When a Ga atom (bonded to 5 O; 3.53 Å from the defect) at interstitial H (charge +1; as a hydroxyl; nearest metals Zn at 2.6 Å, In at 2.6 Å, In at 2.7 Å, Ga at 3.4 Å and Ga at 3.4 Å) in melt-quenched amorphous InGaZnO4 (quench rate 270 K/ps) is calculated with HSE06 on r2SCAN geometries (remark: such values missed their lab check; a learned potential made the glass), the NQCC C_Q for Ga-71 is -13.0 MHz.